DFT results

crystal, space group, case, method, remark, m_e* [m₀], expt.
CSiO4, "I4_1md, No. 109", -2.4% uniaxial strain along [110], PBEsol+D3, -, 0.52, -
MoSSe, -, "atomically thin sheet, +2% biaxial strain in its plane", GFN1-xTB (tight binding), -, 0.55, -
Pb2ZrGeN4, "Cm, No. 8", -1% biaxial strain in the (100) plane, DFT-LDA, -, 0.45, -
Sr2HfTiO6, "Pmm2, No. 25", -1.5% biaxial strain in the (001) plane, SCAN, -, 1.79, -
AgAlMo2O8, P2/c, -, DFT (PBEsol), -, 2.89, -
moganite (SiO2), C2/c, +1% uniaxial strain along [001], DFT (PBEsol), -, 0.50, "SiO2 (amorphous): electron mass 0.5 m_e (film, tunnelling effective mass, thermally grown thin oxide, Fowler-Nordheim tunnelling)"
KSn2Br5, "I4/mcm, No. 140", -, DFT (PBEsol), doubtful, 0.40, -
MoCrO6, "Amm2, No. 38", -, DFT (r2SCAN), -, 0.89, -
YScInN3, P3m1, -, DFT (PBEsol), -, 0.47, -
SnScSbTe4, -, sheet, DFT (PBEsol), -, 0.19, -
Mg2GaAl3O8, C2/m, -2.4% biaxial strain in the (100) plane, DFT (PBE), -, 0.34, -
Zn3O2S, "Imm2, No. 44", at 12 GPa, DFT-LDA, -, 0.18, -
Sr2AlTaO6, P4/mmm, -2% biaxial strain in the (001) plane, DFT (PBEsol), doubtful, 0.38, -
K5CuSb2, "R-3m, No. 166", -2.4% biaxial strain in the (0001) plane, vdW-DF-cx, -, 0.21, -
KCuO, P4/mmm, -, DFT (PBE), -, 0.54, -
ordered HfS1.75Se0.25, "P3m1, No. 156", -, PBE+D3(BJ), -, 0.51, -
W2MoS4Se2, -, "sheet, +1% biaxial strain in its plane", DFT (PBEsol), -, 0.38, -
Pb2HfTiO6, P4mm, -, DFT (PBE), doubtful, 0.50, -
Ge2ZrTiO6, "P4mm, No. 99", -, DFT-LDA, -, 0.44, -
ordered Sn0.125Si0.375Ge0.5, "P-4m2, No. 115", +1.6% uniaxial strain along [001], DFT (r2SCAN), -, 0.29, -
ScIn2AlO6, "P-6m2, No. 187", on the lattice of ScGa2AlO6, DFT (r2SCAN), doubtful, 0.71, -
Ca8Sb4OH2, "I4/mmm, No. 139", -, DFT (PBEsol), -, 0.69, -
NbVO5, "Cm, No. 8", "+1.6% biaxial strain in the (001) plane, other dimensions held", DFT (PBEsol), doubtful, 1.19, -
SnC2O6, C222, -, DFT (PBEsol), -, 0.65, -